AlIn<sub>3</sub>O<sub>6</sub> (space group No. 8) | PBEsol | formation energy -1.90 eV/atom
ZnSiN2 (space group P-6m2) | PBE (remark: doubtful) | density of states within about 0.2 eV of the Fermi level 0.109 states/eV per atom